Calculated properties

yttrium palladium aluminum silicide Y₃PdAl₃Si₂ in P6̄2m, (101̄0) slab, 5.9-Å-thick slab; r2SCAN; average nearest-neighbor distance 2.726 angstrom; film thickness measured between the outermost atomic centers 4.905 angstrom; minimum interatomic distance 2.624 angstrom
V9Te5Se3 in P1; r2SCAN (remark: doubtful: it includes the strain energy of another functional's geometry); E_mix (ref. V₉Se₈ and V₉Te₈, both P1) 17.57 meV atom⁻¹
NiC₄N₂H₈O₄ in C2/m, two-dimensional (2D) nanosheet, 2-layer; optPBE-vdW; electron affinity (EA) 3.95 eV
Mg-Sc-Pt compound MgScPt in P6̄2m, (101̄0) slab, 12.3-Å-thick slab; PBEsol; N(E) within ~0.2 eV of E_F 0.805 states/eV per atom
U-Ir-In compound U₂Ir₂In in P4/mbm, (100) slab, 7.6-Å-thick slab; PBEsol; average nearest-neighbor distance 2.743 angstrom; film thickness measured between the outermost atomic centers 6.037 angstrom; minimum interatomic distance 2.686 angstrom
strontium iridium gallium germanide Sr₂Ir₂GaGe in P4mm, In atom occupying a Ge lattice site (In_Ge), 1 of 4 replaced; HSE06; substitution energy E_sub 0.92 eV
potassium rubidium silver oxide KRb₂Ag₃O₆ in P2/m; vdW-DF-C09; volume per atom 16.6 Å3/atom
pilsenite (Bi₄Te₃), Pt atom occupying a Bi lattice site (Pt_Bi) (6-fold site), 1 of 16 replaced; HSE06; substitution energy E_sub 0.82 eV